crystal  symmetry  functional  result
Al2In2PAs2Sb  Pmm2  PBE+D3(BJ)  mean electron effective mass 0.07 electron masses
S<sub>3</sub>Se<sub>5</sub>Sn<sub>4</sub>  No. 8  MACE-MPA-0+D3(BJ) (machine-learned potential)  shear modulus (Hill average) 19.86 GPa; Young's modulus (Hill average) 49.02 GPa; Poisson's ratio (Hill average) 0.234